{"formula": "trigonal Ti2SnSSe5", "sg": "No. 156", "xc": "r2SCAN+D3(BJ)", "theoretical density [g cm⁻³]": 5.150, "⟨dNN⟩ [Å]": 2.573, "a-axis lattice constant [Å]": 3.627, "c-axis lattice parameter [Å]": 18.16, "average of the 6 shortest interatomic distances from the Ti site [Å]": 2.543}